First-principles data

DFT (PBEsol) run on HfO2 (Pbcn), (100) surface, 9.8 Å film finished: electron affinity = 3.26 eV; vs measured: HfO2 (phase not stated): electron affinity = 2.5 eV
DFT (PBEsol) run on rhombohedral barium cerium oxide, (11-20)-oriented surface, 9.4 Å film finished: electron affinity = 2.92 eV